DFT results

revTPSS run on TiMoN2 [No. 164] finished: cell volume per atom = 9.8 A^3/atom
GGA-PBE run on BeCdSeTe [No. 160] finished: cell volume per atom = 21.4 A^3/atom
r²SCAN run on ordered Ga0.5Al0.5N [No. 156] finished: cell volume per atom = 11.1 A^3/atom
GGA-PBE run on MoWO5 [I4mm], at 10 GPa finished: cell volume per atom = 16.6 A^3/atom
PET-OMat-S (machine-learned potential) run on SnSi11 [No. 115], +2% biaxial strain in the (001) plane finished: cell volume per atom = 22.0 A^3/atom
PET-MAD-S 1.6 (machine-learned potential) run on Sc4In3N7 [No. 166], R-3m order with 43% unlike pairs finished: cell volume per atom = 11.8 A^3/atom
GGA-PBE run on CuPt-ordered In0.5Al0.5P, +0.75% uniaxial strain along [11-20] finished: cell volume per atom = 23.6 A^3/atom
MACE-MPA-0 (machine-learned potential) run on InPb4Te5 [No. 139] finished: cell volume per atom = 34.7 A^3/atom
MACE-MPA-0 (machine-learned potential) run on HfTi2N3 [No. 164], +1.6% biaxial strain in the (11-20) plane finished: cell volume per atom = 10.5 A^3/atom
SevenNet-0 (machine-learned potential) run on Ba6PtSnO2 [P4/mmm] finished: cell volume per atom = 33.0 A^3/atom
MACE-MPA-0 (machine-learned potential) run on MnCo3PbGe3 [No. 146] finished: cell volume per atom = 14.5 A^3/atom
PET-OMat-S (machine-learned potential) run on ordered BaZr0.5Ti0.5O3 [No. 123] finished: cell volume per atom = 14.2 A^3/atom
GGA-PBEsol run on RuCoNiGe6 [No. 12] finished: cell volume per atom = 15.4 A^3/atom
GGA-PBEsol run on Mn2NiCuSb2 [No. 160], +1.6% uniaxial strain along [0001] finished: cell volume per atom = 17.3 A^3/atom
PET-MAD-S 1.6 (machine-learned potential) run on RbLiGe2Cl6 [P4/mmm], at 3 GPa finished: cell volume per atom = 25.9 A^3/atom
GGA-PBEsol run on ordered KSn0.5Ge0.5Cl3 [No. 123], at 6 GPa finished: cell volume per atom = 25.9 A^3/atom